Simulation summary

ωB97X-D3(BJ) gives the gas-phase abstraction Ru(C2H5)Cp(CO)2 + OH → Ru(C2H4)Cp(CO)2 + H2O a Hirshfeld stockholder charge on the first product's ruthenium atom of 0.32 e, a r(O–H) for the bond formed in the second product of 0.96 angstrom, a BO_Mayer(O–H) of the new bond in product 2 of 1.00 and a Hirshfeld atomic charge of O in the second reaction product of -0.33 e.
LAK on r2SCAN geometries gives an O atom (bonded to 3 In and 1 Ga; 3.87 Å from the defect) at interstitial H (charge +1; as a hydroxyl; nearest metals In at 2.6 Å, In at 2.7 Å, In at 2.8 Å, Ga at 2.9 Å and In at 3.5 Å) in amorphous In-Ga oxide (In:Ga = 3:1) (remark: such values missed their lab check; a learned potential made the glass) a C_Q(¹⁷O) of -2.80 MHz.
optB88-vdW//rev-vdW-DF2 predicts that the Ti(NH)I2* fragmentation step giving TiI2* + NH* on a TiN(100) slab with an N/Ti mixed termination (remark: the same calculation in rev-vdW-DF2 missed its lab check; the saddle has no imaginary mode on a rigid slab) has an energy barrier for the surface reaction from the adsorbed initial state of 2.51 eV.
transition-state theory on r2SCAN+rVV10 predicts that the reaction aniline → NHPh* + H* (by N-H scission) on bare (0001) face of cobalt (0.84 nm² supercell, gas pressure 10 Pa) (remark: this method missed its lab check on sticking probabilities) has an Arrhenius parameter Ea for the rate constant from the adsorbed state at 250 °C of 0.72 eV, a log10 of the attempt frequency for reaction from the adsorbed state in s⁻¹ at 250 °C of 13.1, a log10 of the forward rate constant from the adsorbed state (s⁻¹) at 250 °C of 6.2, a log10 of the back-reaction rate constant in s⁻¹ at 250 °C of 4.5 and a log10 of the reaction probability at 250 °C of 0.0.
r2SCAN meta-GGA gives self-trapped holes (a peroxide at charge +2) in amorphous In-Ga-Zn oxide (In:Ga:Zn = 1:3:2) (on atoms within a few Å of an O site at the top of the valence band, originally bonded to Zn at 1.93 Å, Zn at 2.07 Å, In at 2.09 Å, Zn at 2.14 Å) (remark: a learned potential made the glass; not checked against measurements, and a related check on crystals missed; a single hole may be bound too weakly; one site in one model; the holes would rather be in the valence band) a (+2/+1) CTL below the CBM of 2.01 eV, a (+1/0) CTL below the CBM of 1.91 eV, a (+2/+1) CTL above the VBM of -0.23 eV and a (+1/0) CTL above the VBM of -0.13 eV.
r2SCAN meta-GGA predicts that F occupying the oxygen site in amorphous 1:2:1 In-Ga-Zn oxide (O site, originally CN = 3 with r(O–Ga) = 1.82, 1.85, 2.09 Å, EC − EF = 0, w.r.t. ½F2 and ½O2) (remark: a learned potential made the glass; not checked against measurements; one site in one model) has a defect formation energy, q = +1 of -0.71 eV.
transition-state theory on r2SCAN+rVV10 (no better than guessing on published processes) predicts that the initial uptake of tricarbonyl(trimethylenemethane)ruthenium after the inhibitor benzotriazole (100 Pa; a layer with a one-molecule gap in each cell wherever it stays) on bare Ru(0001) versus amorphous SiO2 with 4.1 OH per nm² (precursor at 10 Pa) (remark: this method missed its lab check on sticking probabilities; first steps on ideal surfaces, not a film's selectivity; one patch of a glass that a learned potential made; the reference surface relaxed to a lower form; the slab has a lower form; this approach missed its lab check on selectivity; uptake on Ru(0001) may be too high; uptake on SiO2 may be too low) has a log10 of the ratio of the uptake rate on Ru(0001) to that on SiO2 at 150 °C of 7.6 and a log10 of the ratio of the uptake rate on Ru(0001) to that on SiO2 at 250 °C of 13.0.
r2SCAN+rVV10 predicts that the reaction MoO2Cl2 → MoO2Cl* + Cl* on amorphous MoO3 with 4.1 OH per nm² (a model of molybdenum's native oxide) (1.46 nm² cell) (remark: this method missed its lab check on barriers; a lower path may exist; from a constrained structure, not a true saddle; one patch of a glass that a learned potential made) has an activation energy from the adsorbed state of 0.42 eV and a TS energy relative to separated reactants of -0.51 eV.